Calculated properties

According to HSE06 on r2SCAN+rVV10 geometries, a vacuum-separated ZrO2 (010) slab containing 8 cation planes and constructed from the non-centrosymmetric orthorhombic structure (space group Pca2_1) (bulk polarization along c, pristine surfaces) (remark: this method missed its lab check; the k-mesh can miss a band edge) has an average bulk-referenced IP of the two surfaces of 8.36 eV.
At the HSE06 on r2SCAN+rVV10 geometries level, a vacuum-separated Hf0.5Zr0.5O2 (111) slab containing 2 cation planes and constructed from the non-centrosymmetric orthorhombic structure (space group Pca2_1) (P along c, Hf and Zr ordered on alternate planes, F⁻ adsorption on the positive side and F-for-O substitution on the negative side, 1 of each per 45 Å²) (remark: this method missed its lab check; the k-mesh can miss a band edge) shows an ionization energy from the bulk VBM at the positive polar surface of 8.57 eV and an ionisation potential from the bulk valence band maximum at the negatively polarised face of 7.98 eV.